HO–Si(NH)(O)–CH₂–Si–H dimer under +0.5% strain
functional: Quantum ESPRESSO (PBE, equivalent core)
O 1s core-level shift: 0.66 eV
left-atom Si 2p core level shift: 2.90 eV

dimer-reconstructed surface with NC–Si–NH–Si(O)(O)–F units at an applied strain of −1%
functional: Quantum ESPRESSO (PBE, equivalent core)
O 1s core-level shift: -0.36 eV
Si 2p chemical shift for the right-hand atom: 3.90 eV

H–Si–S–Si(O)–OCH3 dimers at −0.5% strain
functional: Quantum ESPRESSO (PBE, equivalent core)
O 1s core-level shift: 0.28 eV
left-atom Si 2p core level shift: 0.74 eV

H–Si–(μ-O)–Si(CH₂)(O)–F surface dimer
functional: VASP (PBE, half hole)
O 1s core-level shift: -0.41 eV
Si 2p chemical shift for the right-hand atom: 3.18 eV

H–Si–Si(O)(O)–OH dimers
functional: VASP (PBE, half hole)
O 1s core-level shift: 0.84 eV
left-atom Si 2p core level shift: 0.46 eV
Si 2p chemical shift for the right-hand atom: 2.96 eV

HO–Si(NH)(O)–CH2–Si–SH dimers at +0.5% strain
functional: Quantum ESPRESSO (PBE, equivalent core)
O 1s core-level shift: 0.42 eV
Si 2p chemical shift for the right-hand atom: 0.84 eV

+0.5%-strained HO–Si(NH)–O–Si–PH₂ dimer surface
functional: Quantum ESPRESSO (PBE, equivalent core)
O 1s core-level shift: 0.07 eV
Si 2p chemical shift for the right-hand atom: 1.30 eV

H2N–Si–Si(O)–H dimers
functional: VASP (PBE, half hole)
O 1s core-level shift: -1.64 eV
left-atom Si 2p core level shift: 0.38 eV